DFT results

According to DFT (r2SCAN), Cs2Cd3Nb2S9 (P1) (gap: G0W0, wavelength: 589, thickness: 500) has a calculated Kane parameter E_p for the transition across the lowest direct bandgap of 0.14 eV.
According to r2SCAN+rVV10, InSn₂I₄Cl (Fmm2) (gap: HSE06, wavelength: 589, thickness: 500) has a calculated Kane parameter E_p for the transition across the lowest direct bandgap of 0.00 eV.
At the DFT (r2SCAN) level, BaAlH5 (Pna21) (gap: G0W0, wavelength: 589, thickness: 500) shows a calculated Kane parameter E_p for the transition across the lowest direct bandgap of 0.57 eV.
At the DFT (r2SCAN) level, LiTaNi₂Sb₂ (I4̄2d) (gap: HSE06, wavelength: 589, thickness: 500) shows a calculated Kane parameter E_p for the transition across the lowest direct bandgap of 0.00 eV.
According to DFT (r2SCAN), Li₃Mg₂ZnN₃ (Imm2) (gap: HSE06, wavelength: 400, thickness: 500) has a calculated Kane parameter E_p for the transition across the lowest direct bandgap of 5.34 eV.
According to DFT (r2SCAN), Pb₂Hg₄CdF₁₀ (I4/mmm) (gap: HSE06, wavelength: 589, thickness: 500) has a calculated Kane parameter E_p for the transition across the lowest direct bandgap of 2.28 eV.
At the DFT (r2SCAN) level, NaMgP (Pnma) (gap: HSE06, wavelength: 400, thickness: 500) shows a calculated Kane parameter E_p for the transition across the lowest direct bandgap of 7.40 eV.
At the r2SCAN+rVV10 level, ZrSnSe₃ (Pnma) (gap: HSE06, wavelength: 589, thickness: 500) shows a calculated Kane parameter E_p for the transition across the lowest direct bandgap of 0.04 eV.